DFT results

PBEsol run on Ga2 In2 S1 Se3, 2D sheet, +0.75% in-plane biaxial strain finished: mean distance to the nearest neighbour = 2.466 Å, height between the outermost atoms = 5.146 Å, shortest distance from In to its first shell of neighbours = 2.560 Å, longest distance from In to its first shell of neighbours = 2.653 Å
PBE+D3(BJ) run on S1 Se3 Ta1 W1 (P3m1), uniaxial strain ∥ [11-20]: -4.5%, transverse dimensions constant finished: mean distance to the nearest neighbour = 2.501 Å, shortest distance from Ta to its first shell of neighbours = 2.555 Å, longest distance from Ta to its first shell of neighbours = 2.579 Å
PBEsol run on Bi1 Br1 S1, 2D sheet, -1.5% in-plane biaxial strain finished: mean distance to the nearest neighbour = 2.811 Å, height between the outermost atoms = 6.628 Å, shortest distance from Bi to its first shell of neighbours = 2.772 Å, longest distance from Bi to its first shell of neighbours = 2.889 Å
PBEsol run on barium calcium gold silicide BaCaAu2Si2 (Pmm2), uniaxial strain ∥ [001]: -4.5%, transverse dimensions constant finished: mean distance to the nearest neighbour = 2.673 Å, shortest distance from Ca to its first shell of neighbours = 3.240 Å, longest distance from Ca to its first shell of neighbours = 3.355 Å
PBEsol run on potassium cadmium antimonide KCdSb (P4/nmm), (001) plane strained biaxially by +3%, remaining dimensions unchanged finished: mean distance to the nearest neighbour = 3.201 Å, shortest distance from Sb to its first shell of neighbours = 2.981 Å, longest distance from Sb to its first shell of neighbours = 2.981 Å
r2SCAN run on HfSnGe4Si2O16 (Cm), -3% biaxial strain in the (100) plane, other dimensions held finished: mean distance to the nearest neighbour = 1.816 Å, shortest distance from Ge to its first shell of neighbours = 1.824 Å, longest distance from Ge to its first shell of neighbours = 1.906 Å
PBE run on orthorhombic tridymite (SiO2) (C2221), (001) plane strained biaxially by +2%, remaining dimensions unchanged finished: mean distance to the nearest neighbour = 1.631 Å, shortest distance from O to its first shell of neighbours = 1.625 Å, longest distance from O to its first shell of neighbours = 1.637 Å
PBE run on rocksalt KF, (111) plane strained biaxially by +3.6%, remaining dimensions unchanged finished: mean distance to the nearest neighbour = 2.776 Å, shortest distance from K to its first shell of neighbours = 2.776 Å, longest distance from K to its first shell of neighbours = 2.776 Å
PBEsol run on Ge9Si (R3m), -3.6% biaxial strain in the (0001) plane, other dimensions held finished: mean distance to the nearest neighbour = 2.378 Å, shortest distance from Si to its first shell of neighbours = 2.361 Å, longest distance from Si to its first shell of neighbours = 2.369 Å
PBEsol run on As1 Ga1 P1 Tl1 (R3m), using the InGaPAs cell parameters finished: mean distance to the nearest neighbour = 2.415 Å, mean distance from the Tl site to its 4 nearest neighbours = 2.565 Å
PBEsol run on Ta2VC3 (Immm), +2.4% biaxial strain in the (100) plane, other dimensions held finished: mean distance to the nearest neighbour = 2.184 Å, shortest distance from C to its first shell of neighbours = 2.177 Å, longest distance from C to its first shell of neighbours = 2.246 Å
PBE run on Ti3Ag (Pm-3m), +2% biaxial strain in the (001) plane, other dimensions held finished: mean distance to the nearest neighbour = 2.926 Å, shortest distance from Ag to its first shell of neighbours = 2.926 Å, longest distance from Ag to its first shell of neighbours = 2.955 Å
PBE run on zirconium iron germanide ZrFe6Ge6 (P6/mmm), +1.5% [1-100]/[11-20] shear strain finished: mean distance to the nearest neighbour = 2.523 Å, shortest distance from Ge to its first shell of neighbours = 2.486 Å, longest distance from Ge to its first shell of neighbours = 2.771 Å
PBE run on ordered Sc0.5Ga0.5N (R3m), using the ScInN2 cell parameters finished: mean distance to the nearest neighbour = 2.107 Å, mean distance from the Ga site to its 4 nearest neighbours = 2.129 Å
r2SCAN+rVV10 run on Br2 P1 Pb1 Sc1 (P-6m2), using the ScPbPI2 cell parameters finished: mean distance to the nearest neighbour = 2.846 Å, mean distance from the Br site to its 3 nearest neighbours = 3.087 Å
PBEsol run on Ga1 N3 Sb2 (Cm), using the In2GaN3 cell parameters finished: mean distance to the nearest neighbour = 2.002 Å, mean distance from the Sb site to its 4 nearest neighbours = 2.310 Å